At the r2SCAN+rVV10 level, a C atom (in a molecule with no bond to the surface; bonded to 3 F and C) of intact adsorbed CF3COOH on Si(100)-(2×1), with one OH and one H on each dimer, and every OH on the same side of the row (coverage 0.85 per nm²) (remark: the surface is metastable, as it has a lower form; at best metastable, as a reacted form is lower) shows a minimum C–F bond length of 1.33 Å, a C-F bond length (max) of 1.35 Å, an interatomic distance between bonded C atoms of 1.55 Å and a height z (z = 0 at the top heavy atom of the adsorbate-free surface) of 2.3 Å.